In-Ga-Zn oxide (amorphous, 2:3:1 metal atomic ratio), Zn atom (bonded to 4 O; 3.71 Å from the defect) at an O vacancy (charge +2; the missing O was bonded to 2 Ga and 1 Zn; nearest metals Ga at 1.7 Å, Ga at 2.3 Å, Zn at 2.5 Å, Ga at 3.4 Å and Zn at 3.7 Å) | r2SCAN (remark: not checked against measurements; a learned potential made the glass; includes a lasting rearrangement of the glass; without the cell's charged background, about 0.2 eV higher per unit of positive charge; with the core hole its sign may differ) | initial-state Zn 1s binding-energy shift (relative to its element's mean in the defect-free film): -0.01 eV | initial-state Zn 1s binding-energy shift (relative to the same atom without the defect): 0.01 eV
In-Ga-Zn oxide (amorphous, 1:3:6 metal atomic ratio), Zn atom (bonded to 4 O; 3.91 Å from the defect) at interstitial H (charge -1; as H on metal; nearest metals Zn at 1.7 Å, Zn at 1.8 Å, Zn at 1.9 Å, Zn at 2.4 Å and Ga at 3.1 Å) | r2SCAN (remark: not checked against measurements; a learned potential made the glass; usually not the lowest form at this charge; includes a lasting rearrangement of the glass; without the cell's charged background, about 0.2 eV higher per unit of positive charge; with the core hole its sign may differ) | initial-state Zn 1s binding-energy shift (relative to its element's mean in the defect-free film): 0.06 eV | initial-state Zn 1s binding-energy shift (relative to the same atom without the defect): -0.20 eV
In-Ga-Zn oxide (amorphous, 3:1:1 metal atomic ratio), Zn atom (neighbours O at 1.98, 2.02, 2.08, 2.14 and 2.17 Å; nearest metal In at 2.89 Å), defect-free, quenched sample 7 | r2SCAN (remark: not checked against measurements; a learned potential made the glass) | initial-state Zn 1s binding-energy shift (relative to its element's mean in the defect-free film): 0.03 eV
amorphous In-Zn-O with In:Zn = 1:3, Zn atom (bonded to 4 O; 3.66 Å from the defect) at an O vacancy (charge +2; the missing O was bonded to 1 In and 3 Zn; nearest metals Zn at 2.3 Å, Zn at 2.3 Å, Zn at 2.5 Å, In at 2.5 Å and Zn at 3.1 Å) | r2SCAN (remark: not checked against measurements; a learned potential made the glass; includes a lasting rearrangement of the glass; without the cell's charged background, about 0.2 eV higher per unit of positive charge; with the core hole its sign may differ) | initial-state Zn 1s binding-energy shift (relative to its element's mean in the defect-free film): -0.27 eV | initial-state Zn 1s binding-energy shift (relative to the same atom without the defect): 0.05 eV
In-Ga-Zn oxide (amorphous, 3:2:1 metal atomic ratio), Zn atom (bonded to 5 O; 3.33 Å from the defect) at interstitial H (charge +1; as a hydroxyl; nearest metals Ga at 2.2 Å, Ga at 2.4 Å, Zn at 2.5 Å, In at 3.0 Å and In at 3.0 Å) | r2SCAN (remark: not checked against measurements; a learned potential made the glass; without the cell's charged background, about 0.2 eV higher per unit of positive charge; with the core hole its sign may differ) | initial-state Zn 1s binding-energy shift (relative to its element's mean in the defect-free film): 0.17 eV | initial-state Zn 1s binding-energy shift (relative to the same atom without the defect): 0.01 eV
amorphous Ga-Zn-O with Ga:Zn = 1:1, Zn atom (bonded to 4 O; 2.53 Å from the defect) (the higher in shift of 2 such) at an O vacancy holding two H (charge +2; as one H on metal and a hydroxyl; the missing O was bonded to 1 Ga and 2 Zn; nearest metals Ga at 1.7 Å, Zn at 2.1 Å, Zn at 2.1 Å, Zn at 2.9 Å and Zn at 3.8 Å) | r2SCAN (remark: not checked against measurements; a learned potential made the glass; without the cell's charged background, about 0.2 eV higher per unit of positive charge; with the core hole its sign may differ) | initial-state Zn 1s binding-energy shift (relative to its element's mean in the defect-free film): 0.53 eV | initial-state Zn 1s binding-energy shift (relative to the same atom without the defect): 0.62 eV
InGaZnO$_{4}$ (amorphous, low density, 4.75 g/cm³), Zn atom (neighbours O at 1.96, 1.96 and 2.15 Å; H at 1.73 Å; nearest metal Zn at 2.63 Å; 1.73 Å from the defect) at an O vacancy with one H 4.3 Å away (charge +1; as H on metal; the missing O was bonded to 2 In and 1 Ga; the metals nearest to the vacant site are Ga at 1.9 Å, In at 2.4 Å, In at 2.9 Å, Zn at 3.3 Å and Zn at 4.0 Å) | r2SCAN (remark: not checked against measurements; a learned potential made the glass; without the cell's charged background, about 0.2 eV higher per unit of positive charge; with the core hole its sign may differ) | initial-state Zn 1s binding-energy shift (relative to its element's mean in the defect-free film): 0.76 eV | initial-state Zn 1s binding-energy shift (relative to the same atom without the defect): 0.23 eV
amorphous In-Ga-Zn oxide (In:Ga:Zn = 2:1:3), Zn atom (bonded to 4 O; 3.93 Å from the defect) at an O vacancy holding two H (charge 0; as two H on metals; the missing O was bonded to 1 Ga and 3 Zn; nearest metals Zn at 1.9 Å, Zn at 2.0 Å, Zn at 2.5 Å, Ga at 3.2 Å and Zn at 3.3 Å) | r2SCAN (remark: not checked against measurements; a learned potential made the glass; with the core hole its sign may differ) | initial-state Zn 1s binding-energy shift (relative to its element's mean in the defect-free film): 0.12 eV | initial-state Zn 1s binding-energy shift (relative to the same atom without the defect): -0.07 eV
amorphous In-Ga-Zn oxide (In:Ga:Zn = 1:4:1), Zn atom (bonded to 5 O; 3.36 Å from the defect) at interstitial H (charge +1; as a hydroxyl; nearest metals Ga at 2.4 Å, Zn at 2.5 Å, In at 2.6 Å, In at 2.8 Å and Zn at 3.4 Å) | r2SCAN (remark: not checked against measurements; a learned potential made the glass; without the cell's charged background, about 0.2 eV higher per unit of positive charge; with the core hole its sign may differ) | initial-state Zn 1s binding-energy shift (relative to its element's mean in the defect-free film): 0.19 eV | initial-state Zn 1s binding-energy shift (relative to the same atom without the defect): 0.15 eV
In-Ga-Zn oxide (amorphous, 5:1:3 metal atomic ratio), Zn atom (bonded to 4 O; 2.34 Å from the defect) at interstitial H (charge -1; as a hydroxyl; nearest metals Zn at 2.3 Å, Zn at 2.4 Å, In at 2.5 Å, Zn at 2.7 Å and Ga at 2.8 Å) | r2SCAN (remark: not checked against measurements; a learned potential made the glass; the structure isn't a minimum in HSE06; it may ionize in a larger cell; metals trap two of the electrons, and in HSE06 such forms are almost never as stable as charge +1; includes a lasting rearrangement of the glass; without the cell's charged background, about 0.2 eV higher per unit of positive charge; with the core hole its sign may differ) | initial-state Zn 1s binding-energy shift (relative to its element's mean in the defect-free film): 0.11 eV | initial-state Zn 1s binding-energy shift (relative to the same atom without the defect): -0.08 eV
amorphous In-Ga-Zn oxide (In:Ga:Zn = 5:1:6), Zn atom (bonded to 4 O; 3.08 Å from the defect) at interstitial H (charge +1; as a hydroxyl; nearest metals In at 2.6 Å, Zn at 2.7 Å, In at 2.8 Å, In at 2.8 Å and Ga at 2.9 Å) | r2SCAN (remark: not checked against measurements; a learned potential made the glass; without the cell's charged background, about 0.2 eV higher per unit of positive charge; with the core hole its sign may differ) | initial-state Zn 1s binding-energy shift (relative to its element's mean in the defect-free film): -0.18 eV | initial-state Zn 1s binding-energy shift (relative to the same atom without the defect): -0.09 eV
amorphous In-Zn oxide (In:Zn = 1:5), Zn atom (bonded to 4 O; to 3 O without the defect; 3.94 Å from the defect) at two interstitial H from a split H2 (charge 0; as one H on metal and a hydroxyl; the metals nearest to either H are Zn at 1.7 Å, Zn at 1.7 Å, Zn at 2.3 Å, Zn at 2.4 Å and Zn at 2.6 Å) | r2SCAN (remark: not checked against measurements; a learned potential made the glass; with the core hole its sign may differ) | initial-state Zn 1s binding-energy shift (relative to its element's mean in the defect-free film): 0.02 eV | initial-state Zn 1s binding-energy shift (relative to the same atom without the defect): -0.87 eV
amorphous Ga-Zn-O with Ga:Zn = 1:2, Zn atom (bonded to 4 O; 3.88 Å from the defect) at an O vacancy holding one H (charge -1; as H on metal; the missing O was bonded to 1 Ga and 3 Zn; nearest metals Zn at 1.8 Å, Zn at 1.9 Å, Ga at 2.3 Å, Zn at 2.4 Å and Zn at 3.3 Å) | r2SCAN (remark: not checked against measurements; a learned potential made the glass; metals trap two of the electrons, and in HSE06 such forms are almost never as stable as charge +1; includes a lasting rearrangement of the glass; without the cell's charged background, about 0.2 eV higher per unit of positive charge; with the core hole its sign may differ) | initial-state Zn 1s binding-energy shift (relative to its element's mean in the defect-free film): -0.10 eV | initial-state Zn 1s binding-energy shift (relative to the same atom without the defect): 0.00 eV
amorphous Ga-Zn oxide (Ga:Zn = 5:1), Zn atom (bonded to 4 O; 3.85 Å from the defect) at an O vacancy holding two H (charge +2; as one H on metal and a hydroxyl; the missing O was bonded to 3 Ga; nearest metals Ga at 1.9 Å, Ga at 2.0 Å, Ga at 2.1 Å, Zn at 3.0 Å and Ga at 3.1 Å) | r2SCAN (remark: not checked against measurements; a learned potential made the glass; without the cell's charged background, about 0.2 eV higher per unit of positive charge; with the core hole its sign may differ) | initial-state Zn 1s binding-energy shift (relative to its element's mean in the defect-free film): -0.20 eV | initial-state Zn 1s binding-energy shift (relative to the same atom without the defect): -0.11 eV
amorphous In-Zn oxide (In:Zn = 1:2), Zn atom (bonded to 3 O and 1 H; to 4 O without the defect; 1.71 Å from the defect) at an O vacancy holding one H (charge +1; as H on metal; the missing O was bonded to 1 In and 3 Zn; nearest metals Zn at 1.7 Å, Zn at 2.0 Å, Zn at 2.3 Å, In at 2.8 Å and In at 3.1 Å) | r2SCAN (remark: not checked against measurements; a learned potential made the glass; includes a lasting rearrangement of the glass; without the cell's charged background, about 0.2 eV higher per unit of positive charge; with the core hole its sign may differ) | initial-state Zn 1s binding-energy shift (relative to its element's mean in the defect-free film): 0.54 eV | initial-state Zn 1s binding-energy shift (relative to the same atom without the defect): 0.72 eV
In-Ga-Zn oxide (amorphous, 1:2:1 metal atomic ratio), Zn atom (bonded to 4 O; 2.87 Å from the defect) at interstitial H (charge -1; as a hydroxyl; nearest metals Zn at 2.5 Å, Ga at 2.5 Å, Ga at 2.6 Å, Zn at 2.9 Å and Ga at 3.1 Å) | r2SCAN (remark: not checked against measurements; a learned potential made the glass; it may ionize in a larger cell; metals trap two of the electrons, and in HSE06 such forms are almost never as stable as charge +1; includes a lasting rearrangement of the glass; without the cell's charged background, about 0.2 eV higher per unit of positive charge; with the core hole its sign may differ) | initial-state Zn 1s binding-energy shift (relative to its element's mean in the defect-free film): -0.81 eV | initial-state Zn 1s binding-energy shift (relative to the same atom without the defect): -0.35 eV
amorphous In-Zn oxide (In:Zn = 2:1), Zn atom (bonded to 4 O; 3.60 Å from the defect) at interstitial H (charge -1; as a hydroxyl; nearest metals Zn at 2.1 Å, Zn at 2.4 Å, In at 2.7 Å, In at 2.8 Å and In at 2.9 Å) | r2SCAN (remark: not checked against measurements; a learned potential made the glass; it may ionize in a larger cell; metals trap two of the electrons, and in HSE06 such forms are almost never as stable as charge +1; without the cell's charged background, about 0.2 eV higher per unit of positive charge; with the core hole its sign may differ) | initial-state Zn 1s binding-energy shift (relative to its element's mean in the defect-free film): 0.06 eV | initial-state Zn 1s binding-energy shift (relative to the same atom without the defect): 0.08 eV
amorphous In-Zn-O with In:Zn = 5:1, Zn atom (bonded to 4 O; 2.46 Å from the defect) at interstitial H (charge +1; as a hydroxyl; nearest metals Zn at 2.5 Å, Zn at 2.5 Å, In at 2.7 Å, In at 2.7 Å and In at 2.8 Å) | r2SCAN (remark: not checked against measurements; a learned potential made the glass; without the cell's charged background, about 0.2 eV higher per unit of positive charge; with the core hole its sign may differ) | initial-state Zn 1s binding-energy shift (relative to its element's mean in the defect-free film): 0.18 eV | initial-state Zn 1s binding-energy shift (relative to the same atom without the defect): 0.11 eV
amorphous Ga-Zn-O with Ga:Zn = 2:1, Zn atom (bonded to 4 O and 1 H; to 3 O without the defect; 2.07 Å from the defect) at an O vacancy holding one H (charge +1; as H on metal; the missing O was bonded to 2 Ga and 1 Zn; nearest metals Ga at 2.1 Å, Zn at 2.4 Å, Ga at 2.5 Å, Ga at 2.6 Å and Zn at 3.2 Å) | r2SCAN (remark: not checked against measurements; a learned potential made the glass; without the cell's charged background, about 0.2 eV higher per unit of positive charge; with the core hole its sign may differ) | initial-state Zn 1s binding-energy shift (relative to its element's mean in the defect-free film): 0.67 eV | initial-state Zn 1s binding-energy shift (relative to the same atom without the defect): 0.00 eV
amorphous Ga-Zn-O with Ga:Zn = 1:5, Zn atom (bonded to 4 O; 3.64 Å from the defect) at an O vacancy (charge +2; the missing O was bonded to 1 Ga and 2 Zn; nearest metals Zn at 2.0 Å, Zn at 2.7 Å, Ga at 2.7 Å, Zn at 2.8 Å and Zn at 3.0 Å) | r2SCAN (remark: not checked against measurements; a learned potential made the glass; includes a lasting rearrangement of the glass; without the cell's charged background, about 0.2 eV higher per unit of positive charge; with the core hole its sign may differ) | initial-state Zn 1s binding-energy shift (relative to its element's mean in the defect-free film): 0.22 eV | initial-state Zn 1s binding-energy shift (relative to the same atom without the defect): 0.02 eV
In-Ga-Zn oxide (amorphous, 1:1:4 metal atomic ratio), Zn atom (bonded to 4 O; to 5 O without the defect; 2.46 Å from the defect) at an O vacancy holding one H (charge +1; as H on metal; the missing O was bonded to 2 Ga and 2 Zn; nearest metals Ga at 1.8 Å, Ga at 1.9 Å, Zn at 2.5 Å, Zn at 2.7 Å and Zn at 3.3 Å) | r2SCAN (remark: not checked against measurements; a learned potential made the glass; includes a lasting rearrangement of the glass; without the cell's charged background, about 0.2 eV higher per unit of positive charge; with the core hole its sign may differ) | initial-state Zn 1s binding-energy shift (relative to its element's mean in the defect-free film): 0.10 eV | initial-state Zn 1s binding-energy shift (relative to the same atom without the defect): 0.18 eV
In-Ga-Zn oxide (amorphous, 1:3:2 metal atomic ratio), Zn atom (bonded to 4 O; 2.50 Å from the defect) at interstitial H (charge -1; as a hydroxyl; nearest metals Ga at 2.4 Å, Zn at 2.5 Å, In at 2.6 Å, Zn at 2.8 Å and Zn at 2.8 Å) | r2SCAN (remark: not checked against measurements; a learned potential made the glass; metals trap two of the electrons, and in HSE06 such forms are almost never as stable as charge +1; without the cell's charged background, about 0.2 eV higher per unit of positive charge; with the core hole its sign may differ) | initial-state Zn 1s binding-energy shift (relative to its element's mean in the defect-free film): 0.47 eV | initial-state Zn 1s binding-energy shift (relative to the same atom without the defect): 0.28 eV
amorphous In-Zn-O with In:Zn = 1:1, Zn atom (bonded to 4 O; 3.71 Å from the defect) at interstitial H (charge +1; as a hydroxyl; nearest metals In at 2.6 Å, In at 2.7 Å, In at 2.7 Å, In at 2.8 Å and In at 2.9 Å) | r2SCAN (remark: not checked against measurements; a learned potential made the glass; without the cell's charged background, about 0.2 eV higher per unit of positive charge; with the core hole its sign may differ) | initial-state Zn 1s binding-energy shift (relative to its element's mean in the defect-free film): 0.27 eV | initial-state Zn 1s binding-energy shift (relative to the same atom without the defect): 0.07 eV
In-Ga-Zn oxide (amorphous, 4:1:1 metal atomic ratio), Zn atom (neighbours O at 1.91, 1.91 and 2.06 Å; H at 1.64 Å; nearest metal Ga at 3.01 Å; 1.64 Å from the defect) at an O vacancy with one H 2.6 Å away (charge -1; as H on metal; the missing O was bonded to 3 In and 1 Zn; the metals nearest to the vacant site are Ga at 1.7 Å, In at 1.7 Å, In at 2.5 Å, In at 2.9 Å and Zn at 3.2 Å) | r2SCAN (remark: not checked against measurements; a learned potential made the glass; metals trap two of the electrons, and in HSE06 such forms are almost never as stable as charge +1; without the cell's charged background, about 0.2 eV higher per unit of positive charge; with the core hole its sign may differ) | initial-state Zn 1s binding-energy shift (relative to its element's mean in the defect-free film): 0.04 eV | initial-state Zn 1s binding-energy shift (relative to the same atom without the defect): 0.43 eV